Computed values

cubic zinc-blende AlN with 25% of the cations substituted by Mg and 25% by Hf, no applied stress, one SQS realization with cell contents Al₂₄Mg₁₂Hf₁₂N₄₈
functional: HSE06 on r2SCAN+rVV10 geometries
remark: not checked against measurements
energy difference from the wurtzite phase, E − E_wurtzite: 99.6 meV per formula unit

clean W(110) surface, HfCl4 adsorbed on a full inhibitor layer of trimethoxy(phenyl)silane (bound by SiPh(OMe)3 → SiC9H13O3* + ½ H2; 1.3 per nm²), less one molecule per cell,, surface cell area 1.48 nm², p = 10 Pa
functional: transition-state theory on r2SCAN+rVV10
remark: not checked against measurements; with estimated vibrations
log10 of the equilibrium site occupancy (fraction of sites) by the intact molecule at 250 °C, neglecting reactions: 0.0

clean (010)-oriented NiSi surface (Pnma convention, b shorter than a and c), Ga atom (in C2H5Ga; bonded to C, and to 2 Ni of the surface) of reacted GaEt3 (split into C2H5Ga (on Ni) and 2 × C2H5 (on Si)), surface concentration Γ = 0.89 nm⁻²
functional: r2SCAN+rVV10
remark: the thin slab distorts; the surface is metastable, as it has a lower form; other products may be lower
r(Ga-C): 1.97 Å
shortest Ga–Ni_surf bond distance: 2.32 Å
max. Ga-Ni bond length (adsorbate-substrate): 2.35 Å
z coordinate relative to the highest non-hydrogen atom of the slab without adsorbate: 1.9 Å

3C-SiC in F-43m, Mn on C's site, charge +1, 2 unpaired electrons, Mn relaxed off the site, like an interstitial beside a vacancy, no free-carrier scattering, 1e20 defects/cm³
functional: PBEsol (partly with r2SCAN force constants) + T-matrix and Boltzmann transport
remark: the same calculation in r2SCAN missed its lab check on dopants that give free carriers; the defect's scattering is probably a little low; leaves out scattering by the defect's spin or reorientation; from a small supercell, whose images affect the defect strongly
average phonon-defect scattering rate at 2 THz due to force-constant changes only: 0.48 ns⁻¹
average phonon-defect scattering rate at 3 THz due to force-constant changes only: 3.2 ns⁻¹
average phonon-defect scattering rate at 4 THz due to force-constant changes only: 17 ns⁻¹
average phonon-defect scattering rate at 6 THz due to force-constant changes only: 180 ns⁻¹
average phonon-defect scattering rate at 8 THz due to force-constant changes only: 170 ns⁻¹
average phonon-defect scattering rate at 12 THz due to force-constant changes only: 150 ns⁻¹

single Co adatom on Ru(0001) with Al in a quarter of its top layer
functional: r2SCAN+rVV10
remark: not checked against measurements; the slab's magnetism may be an artefact; the added element's arrangement is assumed
Ea for hopping along the fast-diffusion direction: 0.483 eV

a-In–Ga–Zn–O with cation ratio In:Ga:Zn = 5:1:3, In atom (bonded to 6 O at 2.12 to 2.35 Å), undefected host, quenched structure no. 1
functional: LAK on r2SCAN geometries
remark: such values missed their lab check, which had only other elements; a learned potential made the glass
¹¹⁵In NMR quadrupolar coupling parameter C_Q: -147 MHz

gaseous [Ca(NMe2)2]2
functional: PBE0-D3(BJ)
dipole moment of the molecule, μ: 8.46 D
highest occupied molecular orbital eigenvalue, ε_HOMO: -4.19 eV
calculated HOMO–LUMO gap: 2.78 eV
ZPE: 843.5 kJ mol⁻¹
S°(298 K): 669 J/(mol K)
harmonic ν̃ of the most intense IR band: 2927 cm⁻¹

(1̄11)-oriented monoclinic HfO₂ after surface hydroxylation (2.3 × 10¹⁴ terminal and 2.3 × 10¹⁴ bridging OH groups/cm²), surface O atom (bonded to 3 Hf, and to Mo of the adsorbate; 1.1 Å below the adsorbate-free surface's top heavy atom) beside the adsorbed product of the step O-H* + MoF6 → O-MoF5* + HF, surface concentration Γ = 0.76 nm⁻²
functional: r2SCAN on r2SCAN+rVV10 geometries
remark: the product may have lower forms
ground-state partial charge on O from Bader analysis: -1.23 e
Bader charge of O with the core hole (hole charge included): -0.79 e